Calculated properties

interstitial O near the interface of SiO<sub>2</sub> on the polar faces of Al<sub>0.25</sub>Ga<sub>0.75</sub>N, 2.4 Å into the Al0.25Ga0.75N from interface 2, the N face, (000-1), of Al0.25Ga0.75N against SiO2, bonded to 2 Al + 2 Ga at charge +2, bonded to 2 Al + 1 Ga at charge -2
functional: HSE06 hybrid DFT
remark: one site in one model; a metastable level; this method missed its lab check
E<sub>t</sub> − E<sub>v</sub> (0/-1), Al<sub>0.25</sub>Ga<sub>0.75</sub>N: 2.99 eV
E<sub>CBM</sub>(Al<sub>0.25</sub>Ga<sub>0.75</sub>N) − ε(0/-1): 0.73 eV
E<sub>t</sub> − E<sub>v</sub> (0/-1), a-SiO<sub>2</sub>: 3.89 eV
(0/-1) charge transition level below the CBM of amorphous SiO<sub>2</sub>: 3.58 eV

N-vacancy–2F complex near the interface of a Si<sub>3</sub>N<sub>4</sub> overlayer on the polar Al<sub>0.25</sub>Ga<sub>0.75</sub>N faces, depth 1.4 Å in Al<sub>0.25</sub>Ga<sub>0.75</sub>N from interface 1 between metal-polar (0001) Al<sub>0.25</sub>Ga<sub>0.75</sub>N and Si<sub>3</sub>N<sub>4</sub>
functional: TASK
remark: one site in one model; a metastable level in HSE06; the same calculation in HSE06 missed its lab check
E<sub>t</sub> − E<sub>v</sub> (+1/0), Al<sub>0.25</sub>Ga<sub>0.75</sub>N: 3.34 eV
E<sub>t</sub> − E<sub>v</sub> (0/-1), Al<sub>0.25</sub>Ga<sub>0.75</sub>N: 2.47 eV